compound  space group  case  method  result
tetragonal RuNiGeSi  #99  at the lattice parameters of RuPtGeSi  DFT (PBE)  average nearest-neighbor distance 2.569 angstrom; mean Ni-site bond distance (CN = 13) 2.798 angstrom
hexagonal ZnCo$_{6}$P$_{4}$  #187  at the lattice parameters of MgCo$_{6}$P$_{4}$  r2SCAN meta-GGA  average nearest-neighbor distance 2.242 angstrom; mean Zn-site bond distance (CN = 12) 2.725 angstrom